DFT results

rhombohedral AlF3, interstitial N by hybrid DFT (HSE06) (remark: a lower state may be missing; the host's gap may be too narrow; this method missed its lab check) => trap level E_t − E_v (+1/0) 2.83 eV, trap depth E_c − E_t (+1/0) 7.71 eV, trap level E_t − E_v (0/-1) 7.01 eV, trap depth E_c − E_t (0/-1) 3.52 eV